DFT results

Crystal	Space group	Case	Method	Remark	Result	measured
triclinic (O2)PdF5	P1, No. 1	-	r2SCAN+rVV10	-	net magnetic moment 0.1 μB per atom	-
monoclinic MgNb3O8	Cm, No. 8	-	PBEsol+U	-	highest polar longitudinal frequency 971 cm-1	-
CaZnSn	P63/mmc	holes	r2SCAN + SOC	The undoped crystal's own electrons and holes change the coefficient by 10 μV/K or more up to 10²⁰ per cm³ at 300 K, up to 10²⁰ at 600 K and up to 10²⁰ at 900 K, and the second set's often at heavier doping and lower temperature too. Those values, of which some even have their sign reversed, hang on the overlap, and on giving electrons and holes the same relaxation time. r2SCAN can close a real gap. HSE06 gives these bands no gap	Seebeck coefficient at 300 K (doping 1e+18 per cm³) -32 μV/K; Seebeck coefficient at 300 K (doping 1e+19 per cm³) -31 μV/K; Seebeck coefficient at 300 K (doping 1e+20 per cm³) -25 μV/K; Seebeck coefficient at 300 K (doping 1e+21 per cm³) 27 μV/K	-
Sr3Al2As4	C2/c	holes	r2SCAN + SOC	-	highest power factor over relaxation time (300 K) 3.4 ×10¹⁰ W/(m K² s); highest power factor over relaxation time (600 K) 8.7 ×10¹⁰ W/(m K² s); highest power factor over relaxation time (900 K) 14 ×10¹⁰ W/(m K² s)	-
Ca4Al6WO16	I-4	-	hybrid DFT (HSE06)	-	electronic permittivity 2.54; refractive index 1.59; birefringence 0.002; reflectance below the gap 0.052; electronic polarisability 32.8 Å³ per formula unit	-
triclinic VCl3	P-1, No. 2	T/K = 300	r2SCAN+U+rVV10	-	cubic forces at classical thermal displacements percent of harmonic 19; four phonon percent of heat carrying phonons scattering 9; tunnelling percent of conductivity 4	-
LiTaO3	P-1	-	DFT (r2SCAN)	-	electronic permittivity 3.61; ionic permittivity 9.27; refractive index 1.90; birefringence 0.329; reflectance below the gap 0.096; electronic polarisability 6.80 Å³ per formula unit	LiTaO3 (R3c): electronic permittivity = 4.527 (single crystal, along c, 300 K, polarized infrared reflectivity), size of the birefringence = 0.002 (stoichiometric composition); LiTaO3 (trigonal, R3c): refractive index = 2.176 (at 633 nm)
cubic Sr2NiWO6	Fm-3m, No. 225	-	r2SCAN+U	has imaginary modes	most imaginary phonon frequency -119 cm-1; highest phonon frequency 875 cm-1	-
rhombohedral LiCa3RuO6	R-3c, No. 167	-	DFT (r2SCAN)	-	mean phonon frequency (Li) 293 cm-1; mean phonon frequency (Ca) 218 cm-1; mean phonon frequency (Ru) 270 cm-1; mean phonon frequency (O) 394 cm-1	-
tetragonal SmBi2O4I	P4/mmm, No. 123	-	DFT (r2SCAN)	-	formation energy -2.1 eV per atom	-
monoclinic BaGaNbO5	C2/c, No. 15	n-type carriers	HSE06 + SOC	-	Seebeck coefficient at 900 K (doping 1e+18 per cm³) -756 μV/K; Seebeck coefficient at 900 K (doping 1e+19 per cm³) -558 μV/K; Seebeck coefficient at 900 K (doping 1e+20 per cm³) -362 μV/K; Seebeck coefficient at 900 K (doping 1e+21 per cm³) -178 μV/K	-
GeSiTe3	P-31m	at 600 K	r2SCAN+rVV10	-	frequency below which heat is carried in 100 nm grains (50%) 37 cm-1; frequency below which heat is carried in 100 nm grains (90%) 74 cm-1	-